{"formula": "baddeleyite-type hafnium oxide", "case": "(W_Hf + Sc_Hf) complex, charge -1, spin 1, about C1 symmetry, nucleus: Sc with 7 O at 2.07 to 2.35 Å, part of the defect, 3.25 Å from the atom with the most spin", "xc": "PBEsol on HSE06 geometries", "remark": "not checked against measurements", "CQ(⁴⁵Sc) [MHz]": -9.73}
{"formula": "magnesium oxide (MgO)", "sg": "#225", "case": "(Ti_Mg + Sc_Mg) complex, charge +1, spin 1, about C2v symmetry, nucleus: Sc with 6 O at 2.10 to 2.13 Å, part of the defect, 2.88 Å from the atom with the most spin", "xc": "HSE", "remark": "not checked against measurements", "CQ(⁴⁵Sc) [MHz]": -3.38, "electric field gradient asymmetry parameter": 0.15}
{"formula": "HZO (HfZrO₄)", "sg": "#7", "case": "(Sc_Hf + C_O) complex, polar orthorhombic phase, Hf and Zr in alternate (001) planes, charge 0, spin 1/2, on the O site with 2 Hf and 1 Zr at a mean 2.11 Å, about C1 symmetry, nucleus: Sc with 6 O at 2.03 to 2.28 Å and 1 C at 2.26 Å, part of the defect, 2.26 Å from the atom with the most spin", "xc": "PBEsol on HSE06 geometries", "remark": "not checked against measurements; this charge is never the stable one", "CQ(⁴⁵Sc) [MHz]": 23.7}
{"formula": "wurtzite aluminum nitride", "sg": "#186", "case": "(Sc_Al + C_N) complex, charge 0, spin 1/2, about C3v symmetry, nucleus: Sc with 3 N at 2.04 to 2.05 Å and 1 C at 2.12 Å, part of the defect, 2.12 Å from the atom with the most spin", "xc": "PBEsol on HSE06 geometries", "remark": "not checked against measurements", "CQ(⁴⁵Sc) [MHz]": -26.4}
{"formula": "rutile SnO2", "sg": "P42/mnm", "case": "Sc on Sn's site, charge +1, spin 1, about C2v symmetry, nucleus: Sc with 6 O at 2.01 to 2.27 Å, part of the defect, 2.27 Å from the atom with the most spin", "xc": "DD-PBE0 on HSE06 geometries", "remark": "not checked against measurements", "CQ(⁴⁵Sc) [MHz]": -29.2}